First-principles data

With r2SCAN+rVV10, we obtain for cubic Bi12Ru4Sr (space group #204) an electronic density of states N(E_F) with SO coupling of 0.49 per eV per atom.
With r2SCAN+rVV10, we obtain for CsCeSnS4 (space group P21/m) an abs(m_spin) on Ce (SOC) of 0.98 μB.
With DFT-r2SCAN, we obtain for orthorhombic GaMg14Zr (space group #38) an unscreened plasma energy of the conduction electrons of 4.02 eV, a minimum Drude plasma frequency over polarization directions of 3.60 eV, a lowest bulk plasmon energy of 11.70 eV, a localized surface plasmon resonance quality factor −ε_1/ε_2 at 633 nm of 1.2, a solar absorptance α_s (opaque) of 21 % and a visible light transmittance of a 10 nm film of 19 %.
Calculations on monoclinic Ba2O6PuTh (space group #12) with r2SCAN+U yield a net magnetic moment μ of 0.4 μB per atom.
With r2SCAN+rVV10, we obtain for C11H14OS (space group P-1) a computed bandgap of 3.3 eV.
Calculations on triclinic C12H18Mn3N4O18 (space group #2) with r2SCAN+U+rVV10 yield a shear modulus of elasticity of 16.8 GPa, a Young's modulus of elasticity of 43.6 GPa, a negative ratio of transverse to axial strain of 0.30, a mass per unit volume of 2.22 g/cm^3, a bulk modulus of 29.3 GPa and a universal anisotropy index A^U of 3.8.
Calculations on rhombohedral InK4Np3Se8 (space group #166) with r2SCAN+rVV10 yield a transport spin polarization P_t of -5 %.
With DFT-r2SCAN, we obtain for orthorhombic GeNZr3 (space group #63) a shear modulus of elasticity of 97.3 GPa, a Young's modulus of elasticity of 244 GPa, a negative ratio of transverse to axial strain of 0.25, a mass per unit volume of 7.09 g/cm^3, a bulk modulus of 165 GPa and a universal anisotropy index A^U of 0.38.